DFT results

HSE06 ΔSCF on r2SCAN+rVV10 geometries run on hydroxylated (-111) surface of monoclinic HfO₂ with 2.3 terminal and 2.3 bridging OH groups per nm², C atom (in C3H7AlO; bonded to H, O and 2 C) of the adsorbed product of the step O-H* + O-AlMe(OiPr)* → (O)2Al(OiPr)* + CH4 (earlier: AlMe2(OiPr) monomer binds at O-H and loses Me as CH4), coverage 0.76 per nm² (remark: its lab check passed, but had no case like this; the product may have lower forms) finished: C 1s core ionization energy (relative to the vacuum level of the surface with no adsorbate, calibrated using one experimental peak) = 291.55 eV
PBEsol run on OH-terminated α-cristobalite SiO₂(101) with 4.9 single Si-OH groups per nm², band of the bend of OH bonded to Si (mixed with the Si-O stretch of OH bonded to Si; motion of the slab's own bonds; the higher in wavenumber of 2 such; one mode per cell) at the reacting site before the step O-HfCl3* + O → O-HfOCl2* + Cl (earlier: HfCl4 binds at O-H and loses Cl as HCl), 1.6 nm² cell (remark: such values missed their lab check in r2SCAN+rVV10) finished: harmonic frequency = 982 1/cm